* tetragonal Ru2Ir [I4/mcm, no. 140]: DFT (PBE) computed band gap 0.00 eV